crystal; symmetry; system; functional; field gradient Vzz at Sb [10²¹ V/m²]; asymmetry η of the gradient at Sb; quadrupole coupling of ¹²¹Sb [MHz]; frequency of ¹²¹Sb's highest NQR line [MHz]
BaMo3Sb3; P63/m, no. 176; element: Sb; r2SCAN meta-GGA; 16.00; 0.25; 210.1; 62.3